{"formula": "In₂AlSb₃", "sg": "C222₁, #20", "xc": "PET-OMAD-S+D3(BJ) (machine-learned potential)", "Debye temperature ΘD from the average sound velocity [K]": 210.5}
{"formula": "W4Se5Te3", "sg": "Cm", "xc": "PBE+D3(BJ)", "remark": "doubtful", "average electron effective mass [m_0]": 0.44}